Computed values

## cubic NiZnGe6N6 [Fm-3m]
r2SCAN results
remark: doubtful
directional harmonic mean hole mass ⟨1/mh*⟩⁻¹: 0.841 mₑ

## rhombohedral TaSi7C3Ge5 [R3m]
PET-MAD-S 1.6 (machine-learned potential) results
mean atomic volume: 17.2 Å^3/atom

## tetragonal La2MnPd3P4 [P-4m2]
SCAN+rVV10 results
remark: not the ground state
D(E) averaged from about 0.2 eV below to about 0.2 eV above EF: 0.287 states/eV per atom
spin polarization P close to the Fermi level: -0.14 %
largest atomic spin magnetic moment: 3.900 Bohr magnetons

## MgSnSe2 [P4/mmm]
SevenNet-0 (machine-learned potential) results
E_form: -0.75 eV atom⁻¹